C in Fd-3m, Zn migration by the interstitial mechanism, path: the lowest for long-range travel, charge +2 by HSE06 hybrid DFT (remark: the same calculation in r2SCAN missed its lab check) → activation volume for migration (positive when the barrier increases with pressure) 1.1 Å^3, strain derivative of the migration barrier for biaxial strain in the (001) plane (tensile positive) -58 meV/%, minimum strain derivative of the migration barrier over orientations, uniaxial stress along [110] (tensile strain positive) -144 meV/%, (∂Em/∂ε)_max over orientations, uniaxial stress along [110], tension positive 86 meV/%
C54-titanium disilicide, O_i migration, path: the lowest for long-range travel along one line by RPBE (remark: a rival form or path lies close; not checked against measurements) → activation volume for migration (positive when the barrier increases with pressure) 2.1 Å^3, strain derivative of the migration barrier for biaxial strain in the (001) plane (tensile positive) -112 meV/%, change in migration barrier per unit tensile strain, uniaxial stress along [100] -19 meV/%
monoclinic zirconium(IV) oxide in #14, Ru_i migration, path: the lowest for long-range travel along one line, charge +4 by HSE06 hybrid DFT (remark: a rival form or path lies close; not checked against measurements) → activation volume for migration (positive when the barrier increases with pressure) 6.0 Å^3
hcp elemental ruthenium in #194, vacancy-assisted diffusion of substitutional Ta on Ru sites, path: the lowest for long-range travel by r2SCAN meta-GGA (remark: a rival form or path lies close; the same calculation in PBEsol missed its lab check) → activation volume for migration (positive when the barrier increases with pressure) 3.0 Å^3, strain derivative of the migration barrier for biaxial strain in the (001) plane (tensile positive) -81 meV/%, minimum strain derivative of the migration barrier over orientations, uniaxial stress along [100] (tensile strain positive) -66 meV/%, (∂Em/∂ε)_max over orientations, uniaxial stress along [100], tension positive 25 meV/%
theta-aluminum(III) oxide, Ga_i migration, path: the lowest for long-range travel along one line, charge +1 by DFT (PBEsol) (remark: a rival form or path lies close; not checked against measurements) → activation volume for migration (positive when the barrier increases with pressure) -1.3 Å^3, strain derivative of the migration barrier for biaxial strain in the (001) plane (tensile positive) -66 meV/%, change in migration barrier per unit tensile strain, uniaxial stress along [100] 19 meV/%
fcc copper, vacancy-assisted diffusion of substitutional Mg on Cu sites, path: the lowest for long-range travel by RPBE (remark: the same calculation in PBEsol missed its lab check) → activation volume for migration (positive when the barrier increases with pressure) 1.9 Å^3, biaxial strain sensitivity of the activation energy for migration, (111) plane, tension positive, signed minimum over orientations -24 meV/%, rate of change of the diffusion barrier with equibiaxial tensile strain in the (111) plane, highest value over orientations -14 meV/%, minimum strain derivative of the migration barrier over orientations, uniaxial stress along [100] (tensile strain positive) -56 meV/%, (∂Em/∂ε)_max over orientations, uniaxial stress along [100], tension positive 34 meV/%
ordered Hf0.5Zr0.5O2 in #7, B_i migration, an ordered alloy, path: the lowest for long-range travel along one line, charge +3 by DFT (PBEsol) (remark: a rival form or path lies close; not checked against measurements) → activation volume for migration (positive when the barrier increases with pressure) -0.7 Å^3, strain derivative of the migration barrier for biaxial strain in the (001) plane (tensile positive) -20 meV/%, change in migration barrier per unit tensile strain, uniaxial stress along [100] -6 meV/%
4H-carborundum, N_i migration, path: the lowest for long-range travel within one plane, charge -1 by HSE06 hybrid DFT (remark: a rival form or path lies close; not checked against measurements) → activation volume for migration (positive when the barrier increases with pressure) 1.2 Å^3, strain derivative of the migration barrier for biaxial strain in the (001) plane (tensile positive) 28 meV/%, minimum strain derivative of the migration barrier over orientations, uniaxial stress along [100] (tensile strain positive) -54 meV/%, (∂Em/∂ε)_max over orientations, uniaxial stress along [100], tension positive 141 meV/%
molybdenum in #229, vacancy-assisted diffusion of substitutional vanadium on Mo sites, path: the lowest for long-range travel by r2SCAN meta-GGA (remark: a rival form or path lies close; the same calculation in PBEsol missed its lab check) → activation volume for migration (positive when the barrier increases with pressure) 1.3 Å^3, biaxial strain sensitivity of the activation energy for migration, (110) plane, tension positive, signed minimum over orientations -60 meV/%, rate of change of the diffusion barrier with equibiaxial tensile strain in the (110) plane, highest value over orientations 11 meV/%, change in migration barrier per unit tensile strain, uniaxial stress along [100] -11 meV/%
beta-gallium sesquioxide in #12, vacancy-assisted diffusion of substitutional Sc on Ga sites, path: the lowest for long-range travel along one line, charge -3 by DFT (PBEsol) (remark: depends on the cell's size; a rival form or path lies close; not checked against measurements) → activation volume for migration (positive when the barrier increases with pressure) 3.8 Å^3, strain derivative of the migration barrier for biaxial strain in the (001) plane (tensile positive) 70 meV/%, change in migration barrier per unit tensile strain, uniaxial stress along [100] 84 meV/%
α-gallium mononitride, vacancy-assisted diffusion of substitutional Y on Ga sites, path: the lowest for long-range travel within one plane, charge -3 by HSE06 hybrid DFT (remark: a rival form or path lies close; not checked against measurements) → activation volume for migration (positive when the barrier increases with pressure) 4.3 Å^3, strain derivative of the migration barrier for biaxial strain in the (001) plane (tensile positive) -155 meV/%, minimum strain derivative of the migration barrier over orientations, uniaxial stress along [100] (tensile strain positive) -60 meV/%, (∂Em/∂ε)_max over orientations, uniaxial stress along [100], tension positive -40 meV/%
hexagonal close-packed titanium, vacancy-assisted diffusion of substitutional Ru on Ti sites, path: the lowest for long-range travel by RPBE (remark: a rival form or path lies close; the same calculation in PBEsol missed its lab check) → activation volume for migration (positive when the barrier increases with pressure) 0.0 Å^3, strain derivative of the migration barrier for biaxial strain in the (001) plane (tensile positive) 12 meV/%, minimum strain derivative of the migration barrier over orientations, uniaxial stress along [100] (tensile strain positive) -25 meV/%, (∂Em/∂ε)_max over orientations, uniaxial stress along [100], tension positive 54 meV/%
cubic indium monophosphide in #216, Cu_i migration, path: the lowest for long-range travel, charge +1 by r2SCAN meta-GGA (remark: this method missed its lab check) → activation volume for migration (positive when the barrier increases with pressure) -1.8 Å^3, strain derivative of the migration barrier for biaxial strain in the (001) plane (tensile positive) 7 meV/%, minimum strain derivative of the migration barrier over orientations, uniaxial stress along [110] (tensile strain positive) -12 meV/%, (∂Em/∂ε)_max over orientations, uniaxial stress along [110], tension positive 19 meV/%
low quartz (silicon(IV) oxide), vacancy-assisted diffusion of substitutional S on O sites, path: the lowest for long-range travel along one line, charge 0 by HSE06 hybrid DFT (remark: a rival form or path lies close; not checked against measurements) → activation volume for migration (positive when the barrier increases with pressure) -1.1 Å^3, strain derivative of the migration barrier for biaxial strain in the (001) plane (tensile positive) 33 meV/%, minimum strain derivative of the migration barrier over orientations, uniaxial stress along [100] (tensile strain positive) -42 meV/%, (∂Em/∂ε)_max over orientations, uniaxial stress along [100], tension positive 100 meV/%
alpha-quartz germanium(IV) oxide, As_i migration, path: the lowest for long-range travel along one line, charge +3 by DFT (PBEsol) (remark: a rival form or path lies close; not checked against measurements) → activation volume for migration (positive when the barrier increases with pressure) -7.0 Å^3, strain derivative of the migration barrier for biaxial strain in the (001) plane (tensile positive) 30 meV/%, minimum strain derivative of the migration barrier over orientations, uniaxial stress along [100] (tensile strain positive) -16 meV/%, (∂Em/∂ε)_max over orientations, uniaxial stress along [100], tension positive 51 meV/%
elemental silicon-I, F_i migration, path: the lowest for long-range travel, charge -1 by HSE06 hybrid DFT (remark: the same calculation in r2SCAN missed its lab check) → activation volume for migration (positive when the barrier increases with pressure) 0.7 Å^3, strain derivative of the migration barrier for biaxial strain in the (001) plane (tensile positive) -5 meV/%, minimum strain derivative of the migration barrier over orientations, uniaxial stress along [110] (tensile strain positive) -40 meV/%, (∂Em/∂ε)_max over orientations, uniaxial stress along [110], tension positive 35 meV/%